Computed values

Crystal, Theory, Remark, Reaction energy ΔE for host + Ag(s) → Ag-substituted host + Ti(s) [eV]
Ag substituting for one Ti atom 4.2 Å below the (100) surface of TiN, r2SCAN+rVV10 on rescaled rev-vdW-DF2 geometries, the same calculation in rev-vdW-DF2 missed its lab check on pure metals, 6.80